r2SCAN meta-GGA predicts that polar orthorhombic ZrO2 (space group Pca2_1) with compensating V_O on 1.56% of O sites and La on 6.25% of cation sites, the dopants filling adjacent cation planes normal to the b axis in turn (at zero stress, Zr30La2O63 supercell without domain walls, tensor axes: 1 long axis, 3 along P (P = 0 in fluorite)) (remark: not checked against measurements) has a stress-form piezoelectric constant (e33) of -1.54 C/m2, a stress-form piezoelectric constant (e31) of -2.09 C/m2, a stress-form piezoelectric constant (e32) of -1.74 C/m2, a stress-form piezoelectric constant (e15) of -0.45 C/m2 and a stress-form piezoelectric constant (e24) of 0.67 C/m2.
r2SCAN meta-GGA gives wurtzite-type GaN with Sc substituting 41.7% of the cations in c-axis-oriented columns (Ga28Sc20N48 periodic cell, no epitaxial constraint, relaxed lattice, free of domain walls) (remark: not checked against measurements) a stress-form piezoelectric constant (e33) of 1.85 C/m2, a stress-form piezoelectric constant (e31) of -0.52 C/m2, a stress-form piezoelectric constant (e15) of -0.23 C/m2 and an e31,f of -1.57 C/m2.
r2SCAN+rVV10 predicts that wurtzite ZnO with Mg on 50% of the cation sites ((0001) film at -3% biaxial strain, one quasi-random Zn24Mg24O48 cell, single domain) (remark: not checked against measurements) has a stress-form piezoelectric constant (e33) of 1.08 C/m2, a stress-form piezoelectric constant (e31) of -0.76 C/m2, a stress-form piezoelectric constant (e15) of -0.62 C/m2 and an e31,f of -1.24 C/m2.
r2SCAN meta-GGA predicts that Ga-doped polar orthorhombic ZrO2 (Pca2₁) with Ga on 6.25% of cation sites and charge-compensating vacancies on 1.56% of O sites (single-domain (001) epitaxial film at +1% in-plane biaxial strain, single Zr30Ga2O63 SQS, 1 ∥ long axis, 3 ∥ polarization defined relative to the fluorite phase) (remark: not checked against measurements) has a stress-form piezoelectric constant (e33) of -1.41 C/m2, a stress-form piezoelectric constant (e31) of -2.07 C/m2, a stress-form piezoelectric constant (e32) of -1.89 C/m2, a stress-form piezoelectric constant (e15) of -0.37 C/m2 and a stress-form piezoelectric constant (e24) of 0.92 C/m2.
r2SCAN meta-GGA predicts that wurtzite-type Al0.75Sc0.25N substituted with calcium on 6.25% of the cation sites and compensating nitrogen vacancies on 2.08% of the nitrogen sites (σ = 0, monodomain, single SQS configuration, Al33Sc12Ca3N47) (remark: not checked against measurements) has a stress-form piezoelectric constant (e33) of 2.76 C/m2, a stress-form piezoelectric constant (e31) of -0.50 C/m2, a stress-form piezoelectric constant (e15) of -0.31 C/m2 and an e31,f of -2.02 C/m2.
r2SCAN meta-GGA gives Pca2₁ HfO2 with 3.12% V on cation sites and 1.56% N on anion sites (unstressed, one Hf31VO63N special quasi-random structure, single-domain, long axis labelled 1, positive 3 along the polarization relative to the fluorite parent phase) (remark: not checked against measurements) a stress-form piezoelectric constant (e33) of -1.41 C/m2, a stress-form piezoelectric constant (e31) of -2.37 C/m2, a stress-form piezoelectric constant (e32) of -1.70 C/m2, a stress-form piezoelectric constant (e15) of -0.43 C/m2 and a stress-form piezoelectric constant (e24) of 0.59 C/m2.
HSE06 hybrid DFT gives wz-GaN with Hf and compensating vacancies on 6.25% and 2.08% of the cation lattice sites, respectively (σ = 0, monodomain, single SQS configuration, Ga44Hf3N48) (remark: not checked against measurements) a stress-form piezoelectric constant (e33) of 0.90 C/m2, a stress-form piezoelectric constant (e31) of -0.37 C/m2, a stress-form piezoelectric constant (e15) of -0.28 C/m2 and an e31,f of -0.62 C/m2.
DFT (PBEsol) gives Pca2₁ HfO2 with 12.5% Al on cation sites and 6.25% F on anion sites (unstressed, one Hf28Al4O60F4 special quasi-random structure, single-domain, long axis labelled 1, positive 3 along the polarization relative to the fluorite parent phase) (remark: not checked against measurements; a more distorted form of the stress-free polar phase is lower) a stress-form piezoelectric constant (e33) of -1.53 C/m2, a stress-form piezoelectric constant (e31) of -2.93 C/m2, a stress-form piezoelectric constant (e32) of -1.84 C/m2, a stress-form piezoelectric constant (e15) of -0.55 C/m2 and a stress-form piezoelectric constant (e24) of 0.49 C/m2.
HSE06 hybrid DFT predicts that Ta-doped polar orthorhombic (Pca2_1) ZrO2 with Ta on 12.5% of the cation sites and compensating vacancies on 3.12% of the cation sites (unstressed, one Zr27Ta4O64 special quasi-random structure, single-domain, long axis labelled 1, positive 3 along the polarization relative to the fluorite parent phase) (remark: not checked against measurements) has a stress-form piezoelectric constant (e33) of -1.85 C/m2, a stress-form piezoelectric constant (e31) of -2.48 C/m2, a stress-form piezoelectric constant (e32) of -1.90 C/m2, a stress-form piezoelectric constant (e15) of -0.31 C/m2 and a stress-form piezoelectric constant (e24) of 0.84 C/m2.
DFT (PBEsol) gives w-ZnO:Ca with Ca at 8.33% of cation sites ((0001) film, biaxial strain ε = -1%, one Zn44Ca4O48 quasirandom cell, no domain walls) (remark: not checked against measurements) a stress-form piezoelectric constant (e33) of 1.21 C/m2, a stress-form piezoelectric constant (e31) of -0.69 C/m2, a stress-form piezoelectric constant (e15) of -0.51 C/m2 and an e31,f of -1.35 C/m2.
r2SCAN+rVV10 gives Pca2_1 Hf0.5Zr0.5O2:(La,Al) with 6.25% La and 6.25% Al on the cation sublattice and 3.12% charge-compensating V_O on the O sublattice (unstressed, one Hf14Zr14La2Al2O62 special quasi-random structure, single-domain, long axis labelled 1, positive 3 along the polarization relative to the fluorite parent phase) (remark: not checked against measurements; the polar phase is strongly distorted) a stress-form piezoelectric constant (e33) of -1.52 C/m2, a stress-form piezoelectric constant (e31) of -0.19 C/m2, a stress-form piezoelectric constant (e32) of -1.90 C/m2, a stress-form piezoelectric constant (e15) of -0.06 C/m2 and a stress-form piezoelectric constant (e24) of 0.93 C/m2.
DFT-LDA predicts that polar orthorhombic (Pca21) Hf0.5Zr0.5O2 with Sm on 6.25% of the cation sites and compensating vacancies on 1.56% of the O sites (stress-free, one quasi-random Hf15Zr15Sm2O63 cell, single domain, axis 1 the long one and 3 along the polarization as counted from fluorite) (remark: not checked against measurements) has a stress-form piezoelectric constant (e33) of -1.67 C/m2, a stress-form piezoelectric constant (e31) of -1.02 C/m2, a stress-form piezoelectric constant (e32) of -1.55 C/m2, a stress-form piezoelectric constant (e15) of -0.13 C/m2 and a stress-form piezoelectric constant (e24) of 0.72 C/m2.
DFT (PBEsol) predicts that w-ZnO:Mg with Mg at 66.7% of cation sites ((0001) film, biaxial strain ε = +1%, one Mg32Zn16O48 quasirandom cell, no domain walls) (remark: not checked against measurements) has a stress-form piezoelectric constant (e33) of 1.87 C/m2, a stress-form piezoelectric constant (e31) of -0.64 C/m2, a stress-form piezoelectric constant (e15) of -0.38 C/m2 and an e31,f of -2.05 C/m2.
r2SCAN+rVV10 predicts that In,Nb-codoped polar orthorhombic Hf0.5Zr0.5O2 (Pca2₁) with 12.5% In and 12.5% Nb on the cation sites (unstressed, one Hf12Zr12In4Nb4O64 special quasi-random structure, single-domain, long axis labelled 1, positive 3 along the polarization relative to the fluorite parent phase) (remark: not checked against measurements) has a stress-form piezoelectric constant (e33) of -1.75 C/m2, a stress-form piezoelectric constant (e31) of -2.55 C/m2, a stress-form piezoelectric constant (e32) of -1.88 C/m2, a stress-form piezoelectric constant (e15) of -0.38 C/m2 and a stress-form piezoelectric constant (e24) of 0.69 C/m2.
r2SCAN meta-GGA predicts that wurtzite AlN with Ca on 4.17% of the cation sites and Zr on 4.17% of the cation sites (stress-free, one quasi-random Al44Ca2Zr2N48 cell, single domain) (remark: not checked against measurements) has a stress-form piezoelectric constant (e33) of 1.68 C/m2, a stress-form piezoelectric constant (e31) of -0.60 C/m2, a stress-form piezoelectric constant (e15) of -0.32 C/m2 and an e31,f of -1.18 C/m2.
DFT (PBEsol) gives wurtzite GaN with Ge on 18.8% of the cation sites and compensating vacancies on 6.25% of the cation sites (stress-free, one quasi-random Ga36Ge9N48 cell, single domain) (remark: not checked against measurements) a stress-form piezoelectric constant (e33) of 0.75 C/m2, a stress-form piezoelectric constant (e31) of -0.42 C/m2, a stress-form piezoelectric constant (e15) of -0.29 C/m2 and an e31,f of -0.60 C/m2.
HSE06 hybrid DFT predicts that polar orthorhombic (Pca21) ZrO2 with Ti on 18.8% of the cation sites (unstressed, one Zr26Ti6O64 special quasi-random structure, single-domain, long axis labelled 1, positive 3 along the polarization relative to the fluorite parent phase) (remark: not checked against measurements; functionals disagree widely) has a stress-form piezoelectric constant (e33) of -2.20 C/m2.
r2SCAN+rVV10 predicts that Ga,Ta-codoped polar orthorhombic ZrO2 (Pca2₁) with 6.25% Ga and 6.25% Ta on the cation sites (unstressed, one Zr28Ga2Ta2O64 special quasi-random structure, single-domain, long axis labelled 1, positive 3 along the polarization relative to the fluorite parent phase) (remark: not checked against measurements) has a stress-form piezoelectric constant (e33) of -1.88 C/m2, a stress-form piezoelectric constant (e31) of -2.45 C/m2, a stress-form piezoelectric constant (e32) of -2.22 C/m2, a stress-form piezoelectric constant (e15) of -0.36 C/m2 and a stress-form piezoelectric constant (e24) of 0.86 C/m2.
DFT-LDA gives wz-AlN:Ca,Ta with 33.3% Ca and 16.7% Ta as percentages of all cation sites (σ = 0, monodomain, single SQS configuration, Al24Ca16Ta8N48) (remark: not checked against measurements; functionals disagree widely) a stress-form piezoelectric constant (e33) of 2.84 C/m2.
r2SCAN+rVV10 predicts that polar orthorhombic (Pca21) ZrO2 with Ti on 6.25% of the cation sites ((111) film at +2% biaxial strain, one quasi-random Zr30Ti2O64 cell, single domain, axis 1 the long one and 3 along the polarization as counted from fluorite) (remark: not checked against measurements) has a stress-form piezoelectric constant (e33) of -1.98 C/m2, a stress-form piezoelectric constant (e31) of -3.31 C/m2, a stress-form piezoelectric constant (e32) of -2.53 C/m2, a stress-form piezoelectric constant (e15) of -0.55 C/m2 and a stress-form piezoelectric constant (e24) of 0.76 C/m2.
DFT-LDA gives polar orthorhombic (Pca21) Hf0.5Zr0.5O2 with Y on 12.5% of the cation sites, Ti on 6.25% of the cation sites and compensating vacancies on 3.12% of the O sites (stress-free, one quasi-random Hf13Zr13Y4Ti2O62 cell, single domain, axis 1 the long one and 3 along the polarization as counted from fluorite) (remark: not checked against measurements; the polar phase is strongly distorted) a stress-form piezoelectric constant (e33) of -0.75 C/m2, a stress-form piezoelectric constant (e31) of -0.25 C/m2, a stress-form piezoelectric constant (e32) of -0.63 C/m2, a stress-form piezoelectric constant (e15) of 0.03 C/m2 and a stress-form piezoelectric constant (e24) of 0.80 C/m2.
DFT (PBEsol) gives Pca2_1 ZrO2:(Y,Ga) with 3.12% Y and 3.12% Ga on the cation sublattice and 1.56% charge-compensating V_O on the O sublattice (unstressed, one Zr30YGaO63 special quasi-random structure, single-domain, long axis labelled 1, positive 3 along the polarization relative to the fluorite parent phase) (remark: not checked against measurements) a stress-form piezoelectric constant (e33) of -1.26 C/m2, a stress-form piezoelectric constant (e31) of -1.06 C/m2, a stress-form piezoelectric constant (e32) of -1.55 C/m2, a stress-form piezoelectric constant (e15) of -0.13 C/m2 and a stress-form piezoelectric constant (e24) of 0.82 C/m2.
DFT (PBEsol) predicts that Pca2₁ ZrO2 with an uncompensated oxygen-vacancy concentration of 3.12% of the O sublattice ((001) film, biaxial misfit strain +2%, Zr32O62 computational cell, one domain, axis 1 longest, P defined relative to fluorite and pointing along axis 3) (remark: not checked against measurements) has a stress-form piezoelectric constant (e33) of -2.51 C/m2, a stress-form piezoelectric constant (e31) of -2.45 C/m2, a stress-form piezoelectric constant (e32) of -2.01 C/m2, a stress-form piezoelectric constant (e15) of -0.50 C/m2 and a stress-form piezoelectric constant (e24) of 0.61 C/m2.
DFT-LDA predicts that Sr,Mo-codoped polar orthorhombic ZrO2 (Pca2₁) with 3.12% Sr and 3.12% Mo on the cation sites (unstressed, one Zr30SrMoO64 special quasi-random structure, single-domain, long axis labelled 1, positive 3 along the polarization relative to the fluorite parent phase) (remark: not checked against measurements) has a stress-form piezoelectric constant (e33) of -1.95 C/m2, a stress-form piezoelectric constant (e31) of -1.66 C/m2, a stress-form piezoelectric constant (e32) of -1.79 C/m2, a stress-form piezoelectric constant (e15) of -0.19 C/m2 and a stress-form piezoelectric constant (e24) of 0.84 C/m2.
DFT-LDA gives wz-AlN:B,Lu with 8.33% B and 8.33% Lu as percentages of all cation sites (σ = 0, monodomain, single SQS configuration, Al40B4Lu4N48) (remark: not checked against measurements) a stress-form piezoelectric constant (e33) of 1.74 C/m2, a stress-form piezoelectric constant (e31) of -0.59 C/m2, a stress-form piezoelectric constant (e15) of -0.36 C/m2 and an e31,f of -1.27 C/m2.
HSE06 hybrid DFT predicts that wurtzite Al0.75Sc0.25N with Zn on 18.8% of the cation sites and compensating vacancies on 6.25% of the N sites (stress-free, one quasi-random Al27Sc12Zn9N45 cell, single domain) (remark: not checked against measurements) has a stress-form piezoelectric constant (e33) of 2.09 C/m2, a stress-form piezoelectric constant (e31) of -0.50 C/m2, a stress-form piezoelectric constant (e15) of -0.20 C/m2 and an e31,f of -1.71 C/m2.
r2SCAN meta-GGA gives wz-AlN:Zn,Ti with 8.33% Zn and 8.33% Ti as percentages of all cation sites ((0001) film, biaxial strain ε = -3%, one Al40Zn4Ti4N48 quasirandom cell, no domain walls) (remark: not checked against measurements) a stress-form piezoelectric constant (e33) of 1.04 C/m2, a stress-form piezoelectric constant (e31) of -0.74 C/m2, a stress-form piezoelectric constant (e15) of -0.46 C/m2 and an e31,f of -1.05 C/m2.
r2SCAN meta-GGA predicts that polar orthorhombic (Pca21) ZrO2 with Y on 18.8% of the cation sites and compensating vacancies on 4.69% of the O sites (stress-free, one quasi-random Zr26Y6O61 cell, single domain, axis 1 the long one and 3 along the polarization as counted from fluorite) (remark: not checked against measurements; the polar phase is strongly distorted; a more distorted form of the stress-free polar phase is lower) has a stress-form piezoelectric constant (e33) of 0.01 C/m2, a stress-form piezoelectric constant (e31) of 0.47 C/m2, a stress-form piezoelectric constant (e32) of -0.29 C/m2, a stress-form piezoelectric constant (e15) of 0.19 C/m2 and a stress-form piezoelectric constant (e24) of 0.80 C/m2.
r2SCAN meta-GGA predicts that wurtzite AlN with 2.08% Zn on the cation sublattice and 2.08% O on the anion sublattice (σ = 0, monodomain, single SQS configuration, Al47ZnN47O) (remark: not checked against measurements) has a stress-form piezoelectric constant (e33) of 1.45 C/m2, a stress-form piezoelectric constant (e31) of -0.56 C/m2, a stress-form piezoelectric constant (e15) of -0.30 C/m2 and an e31,f of -0.96 C/m2.
HSE06 hybrid DFT gives Sc-doped polar orthorhombic Hf0.5Zr0.5O2 (Pca2₁) with Sc on 12.5% of cation sites and charge-compensating vacancies on 3.12% of O sites (unstressed, one Hf14Zr14Sc4O62 special quasi-random structure, single-domain, long axis labelled 1, positive 3 along the polarization relative to the fluorite parent phase) (remark: not checked against measurements; functionals disagree widely) a stress-form piezoelectric constant (e33) of -0.46 C/m2.
DFT-LDA gives wurtzite-type AlN substituted with calcium on 6.25% of the cation sites and compensating nitrogen vacancies on 2.08% of the nitrogen sites (σ = 0, monodomain, single SQS configuration, Al45Ca3N47) (remark: not checked against measurements) a stress-form piezoelectric constant (e33) of 2.31 C/m2, a stress-form piezoelectric constant (e31) of -0.42 C/m2, a stress-form piezoelectric constant (e15) of -0.38 C/m2 and an e31,f of -1.22 C/m2.
DFT-LDA gives La,Nb-codoped polar orthorhombic HfO2 (Pca2₁) with 6.25% La and 6.25% Nb on the cation sites (unstressed, one Hf28La2Nb2O64 special quasi-random structure, single-domain, long axis labelled 1, positive 3 along the polarization relative to the fluorite parent phase) (remark: not checked against measurements) a stress-form piezoelectric constant (e33) of -1.67 C/m2, a stress-form piezoelectric constant (e31) of -1.48 C/m2, a stress-form piezoelectric constant (e32) of -1.37 C/m2, a stress-form piezoelectric constant (e15) of -0.18 C/m2 and a stress-form piezoelectric constant (e24) of 0.77 C/m2.